DFT results

We ran HSE06 on NaHTeOF6 in P1 and found that its computed least direct gap is 5.30 eV and its computed band gap with spin-orbit coupling is 5.30 eV.
When orthorhombic Mn$_{3}$Rh$_{2}$AuHg$_{2}$ in Pmm2 is calculated with r2SCAN, the largest atomic moment is 4.00 μB, the magnetisation is 0.00 T, the size of the spin polarisation at Fermi level is 0.00 % and the lead of parallel spins over the best other order is -22 meV per magnetic atom.
When a (001) slab of monoclinic GeSi$_{2}$O$_{6}$ in C2 is calculated with r2SCAN+rVV10, the semilocal electron affinity is 3.35 eV and the semilocal ionisation energy is 8.86 eV.
We ran SCAN on InAl3O6 in R3 and found that its net magnetic moment is 0.00 μB per atom.
When magnesium scandium selenide spinel is calculated with r2SCAN, the volume is 24.9 Å³ per atom.
When hexagonal KTaMo$_{2}$Se$_{6}$ in P-62m is calculated with HSE06, the computed least direct gap is 1.35 eV and the computed band gap with spin-orbit coupling is 1.20 eV.
When a (110) slab of tetragonal TiFeCo$_{2}$ in P4/mmm is calculated with r2SCAN, the work function is 4.51 eV.
We ran r2SCAN on tetragonal Ca$_{2}$MgSi$_{2}$ in P4/mbm and found that its computed band gap is 0.00 eV.
We ran r2SCAN on hexagonal Sc$_{3}$Mn$_{18}$Sn$_{19}$ in P6/mmm and found that its bulk modulus is 56 GPa.
We ran r2SCAN on BaSc2Te4 in P2/m and found that its net magnetic moment is 0.00 μB per atom.
We ran r2SCAN on Co3IrSi8 in Pm-3m and found that its mean energy of a set of vacancies is 1.59 eV.
We ran HSE06 on monoclinic RbScTe$_{2}$O$_{8}$ in P2/c and found that its computed band gap is 3.27 eV.
When tetragonal MgAu$_{3}$ in I4/mmm is calculated with r2SCAN, the formation energy is -0.40 eV per atom.
We ran r2SCAN on monoclinic V$_{17}$Si$_{40}$ in C2 (remark: the magnetic order is undecided) and found that its largest atomic moment is 0.13 μB, its magnetisation is 0.02 T, its size of the spin polarisation at Fermi level is 6 % and its lead of parallel spins over the best other order is 0.0 meV per magnetic atom.
When a (001) slab of monoclinic Y$_{5}$Te$_{4}$Se$_{4}$ in C2/m is calculated with r2SCAN+rVV10, the surface energy is 0.22 J/m².
We ran HSE06 on orthorhombic ordered Mg$_{0.75}$Zn$_{0.25}$S in Pmn2$_{1}$ and found that its computed least direct gap is 4.25 eV.